Computed values

At the rev-vdW-DF2 level, the dissociation of adsorbed RuO4 into adsorbed RuO3 and O on Ru(10-11) (remark: it probably has a faster way to split) shows a r(Ru···O) of the scissile bond in the transition structure of 2.86 angstrom, a magnitude of the TS imaginary frequency with the slab atoms held fixed of 49 cm⁻¹, a net Bader charge of the adsorbate at the transition state of -2.09 e and a ΔE_ZPE‡ for the forward reaction of 0.00 eV.